{"formula": "NaPd3B", "sg": "P6/mmm", "case": "(0001) surface", "xc": "r²SCAN", "molecular H₂S adsorption energy (DFT, r2SCAN) [eV]": -0.73}
{"formula": "(0001)-oriented CoNiSi₄ surface", "sg": "R-3m", "xc": "r²SCAN", "molecular H₂S adsorption energy (DFT, r2SCAN) [eV]": -0.16}
{"formula": "(112)-oriented NbPd₆Zn surface", "sg": "P4/mmm", "xc": "r²SCAN", "molecular H₂S adsorption energy (DFT, r2SCAN) [eV]": -0.85}
{"formula": "(0001)-oriented La₂Pt₆Al surface", "sg": "P-3m1", "xc": "r²SCAN", "molecular H₂S adsorption energy (DFT, r2SCAN) [eV]": -0.42}
{"formula": "YPt3Al2", "sg": "Imma", "case": "(101) surface", "xc": "r²SCAN", "molecular H₂S adsorption energy (DFT, r2SCAN) [eV]": -0.79}
{"formula": "(111)-oriented LiPd₇ surface", "sg": "Fm-3m", "xc": "r²SCAN", "molecular H₂S adsorption energy (DFT, r2SCAN) [eV]": -0.82}